Simulation summary

Au on Ru's site in amorphous Ru50Zr50, mean over sites | DFT-r2SCAN (remark: not checked against measurements; a learned potential made the glass; sites were chosen for an easy hop of the host's atom) | vacancy binding energy, Eb, with a neighbouring Ru vacancy (positive if attractive) 0.07 eV | migration barrier into a neighboring Ru vacancy 0.84 eV
substitutional Re on the Ru site in amorphous Ru₅₀Ti₅₀, site average | PBEsol on r2SCAN geometries (remark: not checked against measurements; a learned potential made the glass; sites were chosen for an easy hop of the host's atom) | vacancy binding energy, Eb, with a neighbouring Ru vacancy (positive if attractive) -0.04 eV | migration barrier into a neighboring Ru vacancy 0.68 eV